Computed values

| Formula | Symmetry | Method | Atomic volume [Å^3/atom] |
|---|---|---|---|
| orthorhombic In4PAsSb2 | Fmm2, no. 42 | SevenNet-0 (machine-learned potential) | 32 |